Calculated properties

rev-vdW-DF2 gives the reaction RuO(cod)* → RuO* + cod* on Ru(0001) (cod: 1,5-cyclooctadiene) (remark: the saddle has no imaginary mode on a rigid slab; DFT didn't follow the whole path) a breaking Ru-C bond distance at the TS of 2.79 Å, a net Bader charge on the adsorbate in the activated complex of -0.52 e and a ZPE(TS) − ZPE(reactant state) of -0.12 eV.